{"compound": "GeSe with an amorphous structure", "system": "one N2 molecule, static, min.-energy site, 1 cell, d(center–nearest atom) = 2.8 Å in pristine glass, min. contact d(N···Se) = 2.94 Å", "method": "r2SCAN+rVV10", "remark": "a learned potential made the glass", "highest harmonic vibrational wavenumber of the guest in the rigid glass [cm-1]": 2430, "ω_harm of the guest (2nd highest mode, fixed host) [cm-1]": 210, "ω_harm of the guest (3rd highest mode, fixed host) [cm-1]": 200, "4th highest harmonic vibrational wavenumber of the guest in the rigid glass [cm-1]": 140, "5th highest harmonic vibrational wavenumber of the guest in the rigid glass [cm-1]": 120, "6th highest harmonic vibrational wavenumber of the guest in the rigid glass [cm-1]": 80}
{"compound": "reactant complex of the gas-phase abstraction W((CH3)3CN)2(N(CH3)2)2 + H → W(CH3C(CH2)(CH3)N)((CH3)3CN)(N(CH3)2)2 + H2", "system": "doublet spin state", "method": "r2SCAN-D4//ωB97X-D3(BJ)", "remark": "not checked against measurements", "ΔH_298 with respect to the isolated reactants [kJ mol⁻¹]": -57.5}
{"compound": "Si0.5Ge0.5(100) with each Si–Ge dimer capped by OH at Si and H at Ge, alternating sides along the row", "system": "etch step (*Ge)2(*GeH)Si(OH) + HF(g) + HF(g) → (*Ge)2SiF(OH) + *GeH2 + HF(g) (HF breaking the Si-Ge dimer bond, with a second HF as the proton's relay), cleavage of the 2.46 Å bond of the Si initially coordinated by O at 1.66 Å and Ge at 2.39, 2.39 and 2.46 Å, cell area 1.22 nm²", "method": "r2SCAN+rVV10", "remark": "not checked against measurements; one random arrangement of the alloy", "total adsorption energy of the two co-adsorbed reactants (negative for exothermic adsorption) [eV]": -1.43, "reaction energy from separated reactants to separated products [eV]": -1.42, "E(separated products) − E(separated reactants) at the best site found [eV]": -1.50, "energy of reaction from infinitely separated reactants to surface-bound products prior to desorption [eV]": -1.92, "desorption energy E_des of the volatile product [eV]": 0.50}
{"compound": "HBr adsorbed on fluorinated bixbyite In2O3(111), with 10.1 F per nm²", "system": "coverage 0.56 per nm², reacted: split into Br (on In) and H (on F), 1 Br-H bond opened", "method": "RPBE-D3//r2SCAN+rVV10", "remark": "not checked against measurements; one of several forms of this termination; other products may be lower", "energy of reactive adsorption from the gas phase, negative for exothermic adsorption [eV]": -1.43}
{"compound": "amorphous gallium zinc oxide with an atomic Ga:Zn ratio of 1:5", "system": "O atom (bonded to 1 Ga and 3 Zn; 2.79 Å from the defect) at an O vacancy holding one H (charge -1; as H on metal; the missing O was bonded to 2 Ga and 1 Zn; nearest metals Ga at 1.4 Å, Ga at 1.6 Å, Zn at 1.7 Å, Zn at 3.2 Å and Zn at 3.3 Å)", "method": "r2SCAN", "remark": "not checked against measurements; a learned potential made the glass; it may ionize in a larger cell; metals trap two of the electrons, and in HSE06 such forms are almost never as stable as charge +1; without the cell's charged background, about 0.2 eV higher per unit of positive charge; with the core hole its sign may differ", "O 1s binding energy shift in the initial-state approximation, relative to the O mean in the pristine film [eV]": -0.17, "initial-state ΔBE(O 1s) vs. the same atom without the defect [eV]": -0.22}
{"compound": "(0001) LaF3 surface", "system": "reaction La(NH2)* + F* + NH3(g) → La(NH2)2* + HF(g) at a top La atom (originally bonded to 9 F), 1.33 nm² surface cell", "method": "RPBE//r2SCAN+rVV10", "remark": "not checked against measurements; a state may be metastable", "reaction energy ΔE for taking up the ligand [eV]": 1.77}
{"compound": "bare Rh(111)", "system": "surface Rh atom (bonded to 9 Rh, and to C of the adsorbate; 0.1 Å above the adsorbate-free surface's top heavy atom) beside the adsorbed product of the step Me* → CH2* + H* (earlier: Me is adsorbed alone), coverage 1.01 per nm²", "method": "r2SCAN on r2SCAN+rVV10 geometries", "remark": "the product may have lower forms", "Bader charge on Rh in the ground state [e]": 0.06, "Bader charge of Rh with the core hole (hole charge included) [e]": -0.07}
{"compound": "ordered Hf0.5Zr0.5O2", "space_group": "Pc, #7", "system": "Mg_{Hf}–Ti_{Hf} pair, polar orthorhombic phase, Hf and Zr in alternate (001) planes, charge -1, spin 1/2, about C1 symmetry, nucleus: Hf with 7 O at 2.02 to 2.28 Å, 2.28 Å from the atom with the most spin", "method": "HSE06", "remark": "this charge is never the stable one; the isotropic part lacks core polarization", "¹⁷⁷Hf principal hyperfine coupling constant (smallest in magnitude) [MHz]": -13.6, "¹⁷⁷Hf A-tensor eigenvalue of intermediate magnitude [MHz]": -14.4, "¹⁷⁷Hf principal hyperfine coupling constant (largest in magnitude) [MHz]": -16.3}
{"compound": "CH2NC(CH3)NCH dissociation into CHNC(CH3)NCH and H on RuAl(110)", "method": "non-spin-polarized r2SCAN+rVV10//rev-vdW-DF2 in VASP", "remark": "the same calculation in rev-vdW-DF2 missed its lab check; these minima needn't be the lowest", "forward Eb with the local minimum just ahead of the TS on the path as initial state [eV]": 0.128, "ETS − E(local minimum just after the TS) [eV]": 0.658}
{"compound": "AuAl2", "space_group": "Fm-3m", "system": "Zr migration by the vacancy mechanism, on Al's site, paired with a vacancy of Al", "method": "optB86b-vdW on r2SCAN geometries", "remark": "the same calculation in r2SCAN missed its lab check", "Q at fixed vacancy concentration [eV]": 0.68}
{"compound": "NbSi2 (niobium disilicide)", "space_group": "P6222, #180", "system": "Mo diffusion by exchange with a vacancy, on the Nb sublattice, in a pair with one Nb vacancy", "method": "PBEsol on r2SCAN geometries", "remark": "not checked against measurements", "vacancy–solute binding energy, positive for attraction [eV]": 0.19}
{"compound": "added Co atom in a-SiCN:H (H content 21 at.%)", "system": "net charge 0, mean of per-cell minimum-energy sites", "method": "r2SCAN", "remark": "this method missed its lab check; the glass is a bond-switching model; the guest binds to a flaw of the glass in some cells", "dNN of Co [Å]": 1.88}
{"compound": "adsorbed NO on Ir(111) with preadsorbed Cl at 7.8 atoms/nm²", "system": "surface cell area 1.03 nm²", "method": "rev-vdW-DF2", "remark": "the layer rearranges into a higher form than its reference, and a lower one may exist; the search may have missed a lower arrangement of the layer", "shortest adsorbate-to-substrate N–Ir bond distance [Å]": 1.76, "nitrogen–oxygen bond length in the adsorbate [Å]": 1.15}
{"compound": "gas-phase insertion TS for AlCl3 + GeH2 → Al(GeH2Cl)Cl2", "system": "spin multiplicity 1, reaction step 2/2", "method": "ωB97X-D3(BJ)", "Al–Cl distance (bond broken in the reaction) [Å]": 3.10, "Mayer bond order (MBO) of the Al–Cl bond cleaved during the reaction": 0.16, "r(Al–Ge) for the bond made in the reaction [Å]": 2.40, "Al-Ge Mayer bond order (bond formed by the reaction)": 0.91, "r(Ge–Cl) for the bond made in the reaction [Å]": 2.21, "Ge-Cl Mayer bond order (bond formed by the reaction)": 0.89}
{"compound": "gas-phase proton-transfer reaction ScBr3 + CH3SH → Sc(CH3S)Br2 + HBr", "method": "r2SCAN-D4//ωB97X-D3(BJ)", "remark": "the same calculation in ωB97M-V missed its lab check on transition metals' reaction enthalpies", "molar reaction enthalpy ΔrH at T = 298 K [kJ mol⁻¹]": 71.2}
{"compound": "CuAu-I ordered In0.5Ga0.5As", "space_group": "P-4m2, #115", "system": "C_{As}–C_{As} pair, ordered phase of the alloy, minimum-energy defect configuration at each q", "method": "DD-r2SCAN", "remark": "the pair may not be bound; not checked against measurements", "relaxation volume at charge -2, Fermi level at the top of the valence band [Å^3]": -56.6, "trace of the relaxation volume tensor for q = -2, EF at the CBM [Å^3]": -88.5, "∂E^f/∂ε_biax, (001) plane, tensile ε > 0, q = -2, EF = VBM [meV/%]": 317, "min ∂E_form/∂ε for uniaxial stress along tetragonal [100], tension positive, minimum taken over orientations, charge state q = -2, εF = VBM [meV/%]": 144, "upper limit over orientations of the formation energy vs. tensile strain slope, [100] uniaxial stress in the tetragonal setting, charge -2, Fermi energy at the valence band edge [meV/%]": 168}
{"compound": "clean monoclinic ZrO2(-111) slab", "system": "surface Zr atom (bonded to 6 O, and to O of the adsorbate; 1.3 Å below the adsorbate-free surface's top heavy atom; one of 3 alike) beside intact adsorbed Si(OEt)4, adsorption density 0.75 nm⁻²", "method": "PBEsol ΔSCF on r2SCAN+rVV10 geometries", "remark": "its lab check passed, but had no case like this; its calibration, in a metal, may not carry over; less sure for a transition metal in a compound", "EB(Zr 3d5/2) (adsorbate-free surface E_vac = 0, calibrated to one experimental line) [eV]": 186.56}
{"compound": "rutile TiO2", "space_group": "P42/mnm", "system": "F on O's site next to Mg on Ti's site, charge 0, spin 1/2, about C1 symmetry, nucleus: O with 3 Ti at 1.93 to 2.06 Å, 2.69 Å from the atom with the most spin, mean of 2 alike", "method": "HSE06", "remark": "this charge is never the stable one", "integrated p spin density inside the atomic PAW sphere [electrons]": 0.033}
{"compound": "(101) surface of α-cristobalite SiO2 with 4.9 Q³ silanols/nm²", "system": "band of the Hf-N stretch of N bonded to two C and Hf (mixed with the rock of CH3 bonded to N; symmetric N-C stretch of CH3 bonded to N; 2 modes per cell) at the reacting site after the step B-O-H* + Hf(NMe2)4 → B-O-Hf(NMe2)3* + HNMe2 (earlier: BCl3 binds at O-H and loses Cl as HCl, then H2O replaces the grafted group's Cl with OH, releasing HCl (twice)), cell area 1.6 nm²", "method": "rev-vdW-DF2", "remark": "the product may have lower forms", "mean internuclear distance r of the bonds taking part in the stretch [Å]": 2.041}
{"compound": "reactant complex of the gas-phase ligand exchange Rh(C2H4)2(acac) + AlCl3 → Rh(C2H4)2Cl + Al(acac)Cl2", "system": "singlet; acac: acetylacetonate", "method": "ωB97X-D3(BJ)", "entropy relative to the separated reactants at 298 K and 1 bar [J/(mol K)]": -161.6, "Hirshfeld charge of the first reactant fragment [e]": 0.32}
{"compound": "HfO2/SiO2 on Si0.75Ge0.25(001) strained to Si", "system": "Si dangling bond (backed by two Ge and one Si) with P in place of the Si (charge 0; 0.5 Å into the Si0.75Ge0.25 from the Si0.75Ge0.25/SiO2 interface at the channel's lower face; nearest its centre are P at 0.0 Å, Si at 2.3 Å and Ge at 2.3 Å) in a stack", "method": "PBEsol on HSE06 geometries", "remark": "atoms' shifts narrowly missed their lab check; one small model of the interface; the alloy is an ordered stand-in", "defect-induced initial-state Si 2p binding-energy shift for one atom 3.6 Å from the defect center (lower-valued of 2 site types at that distance) [eV]": -0.10, "change in Si 2p binding energy on introducing the defect (initial-state model, single atom, higher in value of 2 kinds of site 3.6 Å from the defect centre) [eV]": -0.03, "defect-induced initial-state Si 2p core-level shift for one atom 3.7 Å from the defect center [eV]": -0.01, "defect-induced Si 2p XPS binding energy shift in the initial-state approximation, averaged over 3 atoms located 3.8 Å from the center of the defect [eV]": 0.00, "defect-induced initial-state Si 2p core-level shift for one atom 3.9 Å from the defect center [eV]": 0.02, "defect-induced initial-state O 1s core-level shift for one atom 3.9 Å from the defect center [eV]": -0.02}
{"compound": "near-surface diffusion of F deeper into Ni/Si-terminated NiSi(010)", "system": "b < a < c, 1.7×10¹⁴ F atoms/cm², inward from the best on-surface site to the best site in the top 2.15 Å", "method": "rev-vdW-DF2 + harmonic transition-state theory", "remark": "not checked against measurements; rough, as the saddle is mainly a motion of other atoms; the saddle leads to a state with a displaced host atom", "log₁₀ rate constant (s⁻¹) at 200 °C": -28.7, "log₁₀ rate constant (s⁻¹) at 300 °C": -21.5, "log₁₀ rate constant (s⁻¹) at 400 °C": -16.4}
{"compound": "NH2* → NH* + H* step on an Ru(10-15) surface pre-dosed with 8.9 NH per nm²", "system": "surface cell area 1.35 nm²", "method": "rev-vdW-DF2", "remark": "this method missed its lab check on clean surfaces' barriers", "reaction barrier measured from the adsorbed reactant [eV]": 1.57, "transition-state destabilisation relative to the clean surface, both energies referenced to the gas (positive = less stable) [eV]": 1.00}
{"compound": "gas-phase protolysis Hf(N(CH3)2)3Cp + CH3OH → Hf(N(CH3)2)3(CH3O) + CpH", "method": "ωB97M-V//ωB97X-D3(BJ)", "remark": "this method missed its lab check on activation energies; part of the path wasn't followed, so the barrier may be higher", "enthalpic barrier at 298 K from infinitely separated reactants along the singlet reaction path [kJ mol⁻¹]": 52.4}
{"compound": "the reaction Si2H6* → 2 SiH3* on Si-terminated tetragonal MoSi2(112) precovered with 8.1 Cl per nm²", "system": "1.24 nm² cell", "method": "optB88-vdW//rev-vdW-DF2", "remark": "not checked against measurements; the surface itself rearranges; the layer rearranges into a higher form than its reference, and a lower one may exist; the layer has a lower arrangement that the search missed; may include a further rebuilding of the surface", "ΔE of reaction with adsorbates at infinite separation [eV]": 0.93}
{"compound": "Pd2Si (palladium silicide)", "space_group": "P-62m, #189", "system": "Fe2P-type, uniaxial tension along [2-1-10], other stress components relaxed", "method": "r2SCAN", "remark": "not checked against measurements", "engineering tensile strain at peak stress [%]": 14.3}
{"compound": "wurtzite zinc oxide", "system": "Bi_{Zn}, net spin moment: 1 μB for charge +2, 0 μB for charge +1", "method": "DD-r2SCAN", "(2+/+) CTL above the VBM [eV]": 0.81, "(2+/+) CTL below the CBM [eV]": 2.54}
{"compound": "baddeleyite-type hafnium oxide", "system": "F_{O}–Y_{Hf} pair, charge -1, spin 1/2, on the O site with 3 Hf at a mean 2.08 Å, about C1 symmetry, nucleus: Hf with 7 O at 2.04 to 2.24 Å, 3.53 Å from the atom with the most spin", "method": "HSE06", "remark": "hardly checked against measurements for such a metal; the orbital term is left out, and may be large; the isotropic part lacks core polarization", "isotropic hyperfine coupling constant of ¹⁷⁷Hf [MHz]": 12.4, "¹⁷⁷Hf anisotropic hyperfine parameter b (A∥ = a + 2b) [MHz]": -0.35}
{"compound": "Ge-Ge bond of the germanium cluster model GeH2(OH)-GeH3 undergoing oxidation by H2O2 plus NH3 in aqueous solution", "system": "3 more explicit waters, c(etchant) = 1 mol/L, etchant preassembled, oxidation in one step", "method": "ωB97M-V/C-PCM//B3LYP-D4", "remark": "this method missed its lab check; the change with temperature is unreliable; ωB97M-V's barriers for Ge and SiGe are far above those from measured etch rates", "log10(k_Eyring/s⁻¹) per bond at 80 °C with 1 mol/L pre-associated etchant": -4.8}
{"compound": "*CH2CHCHC → *CHCHCHC + *H over Pt(111)", "method": "harmonic transition-state theory on optB88-vdW//rev-vdW-DF2", "remark": "the same calculation in rev-vdW-DF2 missed its lab check on barriers", "base-10 logarithm of the forward reaction rate constant in s⁻¹ at 200 °C": 6.4, "base-10 logarithm of the forward reaction rate constant in s⁻¹ at 300 °C": 7.7, "base-10 logarithm of the forward reaction rate constant in s⁻¹ at 400 °C": 8.6, "log10 of the reverse reaction rate per site in s⁻¹ at unit coverages and 300 °C": 8.2}
{"compound": "rutile germanium dioxide", "system": "Sb_{Ge}–Si_{Ge} pair, charge state +1", "method": "r2SCAN", "O Bader charge averaged over 2 atoms located 1.2 Å from the center of the defect [e]": -1.39, "O Bader charge averaged over 2 atoms located 2.3 Å from the center of the defect [e]": -1.39, "O Bader charge averaged over 2 atoms located 2.5 Å from the center of the defect [e]": -1.29, "O Bader charge averaged over 2 atoms located 3.0 Å from the center of the defect [e]": -1.41, "O Bader charge averaged over 2 atoms located 3.2 Å from the center of the defect [e]": -1.28, "O Bader charge averaged over 3 atoms located 3.6 Å from the center of the defect [e]": -1.29}
{"compound": "AlI3 adsorbed on Al/Rh-terminated RhAl(110) precovered with 15.8 Rh per nm²", "system": "1.01 nm² cell", "method": "RPBE//rev-vdW-DF2", "remark": "the same calculation in rev-vdW-DF2 missed its lab check on clean surfaces; the surface itself rearranges; a bond is so stretched that an adsorbate may be little more than its pieces; an adsorbed state may be short-lived; it may split as it lands; a ligand has nearly left the adsorbed molecule", "adsorption energy E_ads (negative = bound) [eV]": -3.16}